Calculated properties

Calculations on gaseous CoCp(CO)2 with PBE0-D3(BJ) yield a dipole moment μ of 2.56 D, an orbital energy of the HOMO of -6.10 eV, a calculated frontier orbital energy gap of 5.17 eV, a zero-point energy (ZPE) of 269.0 kJ mol⁻¹, a standard entropy S° at 298 K of 398 J/(mol K) and a harmonic frequency of the mode with the highest IR intensity of 2087 cm-1.
With PBE0-D3(BJ), we obtain for gaseous [B(NH2)3]2 a dipole moment μ of 1.63 D, an orbital energy of the HOMO of -6.12 eV, a calculated frontier orbital energy gap of 5.71 eV, a zero-point energy (ZPE) of 445.0 kJ mol⁻¹, a standard entropy S° at 298 K of 484 J/(mol K) and a harmonic frequency of the mode with the highest IR intensity of 1417 cm-1.
With PBE0-D3(BJ), we obtain for gaseous RhF (remark: spin-orbit coupling is treated only roughly) a dipole moment μ of 4.77 D, an orbital energy of the HOMO of -6.67 eV, a calculated frontier orbital energy gap of 3.68 eV, a zero-point energy (ZPE) of 3.3 kJ mol⁻¹, a standard entropy S° at 298 K of 240 J/(mol K) and a harmonic frequency of the mode with the highest IR intensity of 545 cm-1.
Calculations on gaseous Al(N(CH3)2)Cl2 with ωB97X-D3(BJ) yield a total dipole moment of 2.37 D.